First-principles data

r²SCAN gives ZrSc$_2$Pt$_3$Pd$_3$In$_3$ (space group Imm2) (-2% biaxial strain in the (100) plane) a longest distance from Pt to its first shell of neighbours of 2.872 Å and a strain normal to the (100) plane of 2.018 %. HSE06+D3(BJ) gives TeSeO$_4$ (space group Pmc2$_1$) (remark: doubtful: the cell and its end members may not have kept one structure) an energy of mixing from SeO2 and TeO2 in the Pmc21 structure of -6.074 meV/atom. r²SCAN predicts that Ba2CoZnN (space group P4/mmm) has a formation energy of -0.29 eV per atom. r2SCAN0 gives SnSi$_2$ (space group P3m1) a calculated band gap of 1.53 eV. GGA-PBEsol gives In$_4$Sb$_3$P (space group Cm) (+2% uniaxial strain along [001], other dimensions held) an energy relative to the unstrained cell of 2.933 meV/atom and a uniaxial stress, positive in tension of 1.471 GPa. sX-LDA predicts that IrPtSi$_2$ (space group Pmn2$_1$) has a density of states within about 0.2 eV of the Fermi level of 0.114 states/eV per atom. LDA gives PbSnTe$_2$ (space group R3m) (+1.2% uniaxial strain along [1-100]) (remark: doubtful: the gap is so narrow that the bands may be crossed or inverted) a calculated band gap of 0.04 eV. vdW-DF2 predicts that PdCuSc2 (space group Fm-3m) (on the lattice of PdCuAl2) has a calculated band gap of 0.00 eV. GGA-PBEsol gives BaPtF$_6$ (space group R-3m) a bulk modulus of 54 GPa. PET-OMAD-S (machine-learned potential) predicts that In6GaAlAs8 (space group R3m) has a lowest optical phonon at the zone centre (negative if imaginary) of 22.18 cm⁻¹, a mean lattice thermal conductivity at 300 K of 11.41 W/(m K), a lattice thermal conductivity across the c axis at 300 K of 12.75 W/(m K), a lattice thermal conductivity along the c axis at 300 K of 8.747 W/(m K) and a mean lattice thermal conductivity at 300 K with a single isotope of each element of 11.44 W/(m K). GGA-PBEsol gives Ba$_4$SeTe$_3$ (space group Pmmm) a static dielectric constant of 14.0. rVV10 gives Cu$_2$TiCl$_6$ (space group R3) (remark: doubtful) an electron effective mass of 3.71 electron masses.